NbTi₄Sc₃PbO₁₆ (P-1)
functional: DFT (r2SCAN)
ρ: 4.46 g/cm³
formation energy ΔEcp relative to the most competing phases: 50 meV per atom
E_coh: 6.66 eV per atom

GdAl23GeSi5O48 (P1)
functional: DFT (r2SCAN)
E_form: -3.2 eV per atom

TiScN (Cmmm), (310) surface plane
functional: DFT (r2SCAN)
work function: 3.4 eV

LiV6O7 (C2/m)
functional: DFT (r2SCAN)
largest atomic magnetic moment: 1.97 μ_B
Js: 0.00 T
abs(P(EF)): 0.00 %
ferromagnetic stabilization energy relative to the lowest competing magnetic order: -335 meV per magnetic atom

LaAg2In (Fm-3m)
functional: DFT (r2SCAN)
ρ: 8.35 g/cm³
formation energy ΔEcp relative to the most competing phases: 15 meV per atom
E_coh: 3.42 eV per atom
electronic density of states at the Fermi level N(EF): 0.36 per eV per atom

LaF3 (Pnma)
functional: r²SCAN, quasi-harmonic to first order
mean linear thermal expansion coefficient at room temperature from r2SCAN: 9.3 ppm/K
linear thermal expansivity α averaged from 300 K to 1000 K using the r2SCAN meta-GGA: 10.4 ppm/K
Grüneisen γ (300 K, r²SCAN): 1.02
thermal pressure coefficient αK_T at room temperature calculated with r²SCAN: 2.62 MPa/K
observed: LaF3 (hexagonal, P-3c1): linear thermal expansion coefficient = 17 10⁻⁶/K

Rh₆Na₁₁KF₃₆ (P321)
functional: hybrid DFT (HSE06)
remark: the magnetic order is undecided
magnetization M: 0.0 Bohr magnetons per atom

BaThP2 (R-3m)
functional: DFT (r2SCAN)
E_form: -1.6 eV per atom